First-principles data

crystal & case & theory & remark & TS Rh···C distance (bond cleavage) [angstrom] & C–H distance in the transition state, forming bond [angstrom] & magnitude of the TS imaginary frequency with the slab atoms held fixed [cm⁻¹] & Q_ads^TS (Bader, net) [e] & ZPVE correction to the forward barrier height [eV] \\
\hline
reaction Rh(EtCp)(cod)* + H* → Rh(cod)* + EtCpH* on Rh(211) & EtCpH: 1-ethylcyclopentadiene, cod: 1,5-cyclooctadiene & rev-vdW-DF2 & the saddle is only one stage's, and another may be higher; a lower path, on which other bonds change too, may exist; the barrier may be far too high, as the path may not begin at the reactant's lowest pose; DFT didn't follow the whole path & 2.17 & 1.45 & 872 & -0.18 & -0.02 \\